DFT results

We ran rev-vdW-DF2 on an ordered monolayer of the alcohol C18H38O (R-OH → RO* + H*, R = octadecyl, H* on a surface anion) on bare (0001)-oriented α-Al2O3 substrate (coverage 2.56 molecules nm⁻², 1 per surface cell) (remark: this kind of calculation missed its lab check) and found that its monolayer thickness (from the uncoated surface's top atom to the molecules', not counting H) is 12.1 Å.
We ran rev-vdW-DF2 on an ordered monolayer of the amine C4H11N (R-NH2 → RNH2*, R = butyl) on clean Cu(100) (coverage 3.94 molecules nm⁻², 1 per surface cell) (remark: this kind of calculation missed its lab check) and found that its monolayer thickness (from the uncoated surface's top atom to the molecules', not counting H) is 5.3 Å.
We ran rev-vdW-DF2 on an ordered monolayer of the sulfonic acid C6H6O3S (R-SO3H → RSO3* + H*, R = phenyl, H* on a surface anion) on bare monoclinic WO3(001) (3.69 molecules per nm², 2 per cell) (remark: this kind of calculation missed its lab check; protons moved, so the layer isn't quite the equation's product) and found that its monolayer thickness (from the uncoated surface's top atom to the molecules', not counting H) is 4.9 Å.
We ran rev-vdW-DF2 on an ordered monolayer of the silanetriol C4H12O3Si (O-H* + R-Si(OH)3 → O-Si(OH)2R* + H2O, R = butyl) on α-cristobalite SiO2(101) with 4.9 single silanols per nm² (2.45 molecules per nm², 1 per cell) (remark: this kind of calculation missed its lab check; the silanes aren't cross-linked) and found that its monolayer thickness (from the uncoated surface's top atom to the molecules', not counting H) is 3.7 Å.
We ran rev-vdW-DF2 on an ordered monolayer of the thiol C12H10S (R-SH → RS* + ½ H2, R = biphenyl-4-yl) on bare W(110) (4.04 molecules per nm², 2 per cell) (remark: this kind of calculation missed its lab check) and found that its monolayer thickness (from the uncoated surface's top atom to the molecules', not counting H) is 9.4 Å.
When an ordered monolayer of the carboxylic acid C13H10O2 (R-COOH → RCOO* + ½ H2, R = biphenyl-4-yl) on clean Mo(110) (coverage 3.58 molecules nm⁻², 1 per surface cell) is calculated with rev-vdW-DF2 (remark: this kind of calculation missed its lab check; a carboxylate has bent over, and binds through its carbon too), the monolayer thickness (from the uncoated surface's top atom to the molecules', not counting H) is 8.4 Å.
When an ordered monolayer of the alkene C14H25F3 (Si-H* + R-CH=CH2 → Si-CH2CH2R*, R = 12,12,12-trifluorododecyl) on Si(111) with every atop Si site capped by one H atom (coverage 3.91 molecules nm⁻², 2 per surface cell) is calculated with rev-vdW-DF2 (remark: this kind of calculation missed its lab check), the monolayer thickness (from the uncoated surface's top atom to the molecules', not counting H) is 14.6 Å.
When an ordered monolayer of the phosphonic acid C18H39O3P (R-PO(OH)2 → RPO3H* + H*, R = octadecyl, H* on a surface anion) on bare anatase TiO2(101) (5.17 molecules per nm², 2 per cell) is calculated with rev-vdW-DF2 (remark: this kind of calculation missed its lab check; protons moved, so the layer isn't quite the equation's product), the monolayer thickness (from the uncoated surface's top atom to the molecules', not counting H) is 23.4 Å.
When an ordered monolayer of the amine C8H19N (R-NH2 → RNH2*, R = octyl) on bare monoclinic HfO2(-111) (2.29 molecules per nm², 1 per cell) is calculated with rev-vdW-DF2 (remark: this kind of calculation missed its lab check), the monolayer thickness (from the uncoated surface's top atom to the molecules', not counting H) is 5.0 Å.
We ran rev-vdW-DF2 on an ordered monolayer of the phosphonic acid C6H7O3P (R-PO(OH)2 → RPO3H* + ½ H2, R = phenyl) on unmodified TiN (100) surface (coverage 4.48 molecules nm⁻², 2 per surface cell) (remark: this kind of calculation missed its lab check) and found that its monolayer thickness (from the uncoated surface's top atom to the molecules', not counting H) is 6.8 Å.
When an ordered monolayer of the carboxylic acid C11H5F17O2 (R-COOH → RCOO* + H*, R = 1H,1H,2H,2H-perfluorodecyl, H* on a surface anion) on clean monoclinic ZrO2(-111) (coverage 2.25 molecules nm⁻², 1 per surface cell) is calculated with rev-vdW-DF2 (remark: this kind of calculation missed its lab check), the monolayer thickness (from the uncoated surface's top atom to the molecules', not counting H) is 10.5 Å.
When an ordered monolayer of the sulfonic acid C18H38O3S (R-SO3H → RSO3* + ½ H2, R = octadecyl) on bare Ru(0001) (3.97 molecules per nm², 1 per cell) is calculated with rev-vdW-DF2 (remark: this kind of calculation missed its lab check), the monolayer thickness (from the uncoated surface's top atom to the molecules', not counting H) is 19.0 Å.